Simulation summary

Task: estimate the r2SCAN result for triclinic sodium orthostannate (P-1).
Answer: density 3.42 g/cm³, energy above competing phases 26 meV/atom and cohesive energy 3.81 eV/atom

Q: What does r²SCAN+rVV10 give for monoclinic TaNb2TeIBr3Cl3 (Cm)?
A: The density is 5.42 g/cm³, the energy above competing phases is 32 meV/atom and the cohesive energy is 4.27 eV/atom.